| compound | space group | system | method | remark | result |
|---|---|---|---|---|---|
| rhombohedral MoHf4C3N2 | No. 166 | neutral Vac_{Hf} (site 1 of 2), 30-atom cell | r²SCAN | - | density of states within about 0.4 eV of the Fermi level 0.214 states/eV per atom |
| Ti2PdAl8 | P4/mmm | neutral Al vacancy (site 1 of 3), 44-atom cell | HSE | - | density of states within about 0.4 eV of the Fermi level 0.353 states/eV per atom |
| YMnNi4 | F-43m | Sr substituting for Y, 1 in 4 | SOGGA | - | density of states within about 0.4 eV of the Fermi level 0.851 states/eV per atom; spin polarisation near the Fermi level -34.26 %; net spin moment of the cell 22.4 μB; largest spin moment on one atom 3.832 μB |
| YScSe2 | P-3m1 | neutral Sc-on-Y antisite, 36-atom cell | HSE | - | density of states within about 0.4 eV of the Fermi level 0.470 states/eV per atom |
| rhombohedral Ti4ZrN2 | No. 166 | neutral Vac_{Zr}, 28-atom cell | r²SCAN | - | density of states within about 0.4 eV of the Fermi level 0.782 states/eV per atom |
| orthorhombic SnGa4Pd3Ba2 | No. 21 | Sr_{Ba}, 1 in 6 | HSE | - | density of states within about 0.4 eV of the Fermi level 0.407 states/eV per atom |
| tetragonal LaBaO | No. 129 | S_{O}, 1 in 8 | GGA-PBEsol | doubtful: it relaxed to a cell whose proportions differ from the given one's by over 8% | density of states within about 0.4 eV of the Fermi level 1.224 states/eV per atom |
| tetragonal Y3Mg2Ca | No. 123 | Cd_{Mg}, 1 in 8 | r²SCAN | - | density of states within about 0.4 eV of the Fermi level 1.068 states/eV per atom |
| monoclinic BiLa6Se5 | No. 12 | - | GGA-PBEsol | - | density of states within about 0.4 eV of the Fermi level 0.565 states/eV per atom; shear modulus (Hill average) 34.98 GPa; Young's modulus (Hill average) 90.23 GPa; Poisson's ratio (Hill average) 0.290; longitudinal speed of sound in a polycrystal 4.120 km/s; transverse speed of sound in a polycrystal 2.242 km/s |
| trigonal IrLaSr | No. 156 | neutral La_{i}, 27-atom cell | GAM | - | density of states within about 0.4 eV of the Fermi level 0.749 states/eV per atom |
| tetragonal Mo2NbTa3 | No. 123 | - | GGA-PBEsol | - | density of states within about 0.4 eV of the Fermi level 0.972 states/eV per atom |
| TiNb5Mo6 | Immm | neutral Mo vacancy (next to 6 Nb and 2 Ti), 24-atom cell | GGA-PBEsol | - | density of states within about 0.4 eV of the Fermi level 0.924 states/eV per atom |